Ge4SeS3 [P-1], As at an interstitial site, an ordered alloy by r2SCAN+rVV10 (remark: this charge state isn't settled) => Bader charge of the As atom (defect charge +1) 0.06 e
the reaction Al(N(CH3)2)F* → AlF* + N(CH3)2* on Al-terminated NiAl(100) by r2SCAN+rVV10//rev-vdW-DF2 (remark: the same calculation in rev-vdW-DF2 missed its lab check) => activation barrier from the adsorbed reactant 1.03 eV
MgZn3Se4 [P-43m], substitutional Bi impurity at the Zn site, an ordered alloy by HSE06 => distance from the Bi atom to its nearest neighbour, Se (charge -1) 2.79 Å, displacement of the Bi atom from the lattice site (charge -1) 0.83 Å
clean, 2×1-reconstructed (001) face of silicon, band of the symmetric B-H stretch of BH2 bonded to Si and Sn (one mode per cell) at the reacting site after the step BH3(g) → BH2* + H* (at the two atoms of one dimer (bare Si and bare Sn)), 2.4 nm² cell by rev-vdW-DF2 (remark: not checked against measurements; the product may have lower forms) => infrared intensity (per cell, field normal to the surface) 17 km/mol